At the r²SCAN molecular dynamics level, one impact of a neutral 25 eV Ar atom on hydroxylated (0001) surface of α-Al2O3, with 15.3 nm⁻² bridging OH (normal incidence aimed 1.44 Å from H and 0.95 Å from O, the first 0.8 Å above the top and the second at the top, slab at 0 K, host's highest atom as depth zero with negative values above it) (remark: one trajectory, not a mean) shows a depth of the projectile (at 1.2 fs) of -3.42 Å, a depth of the projectile (at 7.1 fs) of -2.77 Å, a depth of the projectile (at 13 fs) of -2.13 Å, a depth of the projectile (at 19 fs) of -1.50 Å, a depth of the projectile (at 22.8 fs) of -1.16 Å and a depth of the projectile (at 26.9 fs) of -0.84 Å.
According to r²SCAN molecular dynamics, one impact of a neutral 15 eV Ar atom on bare Si0.5Ge0.5(100), with buckled dimers (p(2×2)) (incident along the normal, aimed at a point 0.1 Å from the highest atom, which is Ge, on a line that passes 0.09 Å from Ge at the top and 1.84 Å from Ge 1.7 Å below the top, slab at 0 K, at the moment of the greatest force on the projectile) (remark: the slab is thin for this impact; one trajectory, not a mean) has a depth of the projectile (below the host's highest atom, negative above it) of -1.48 Å.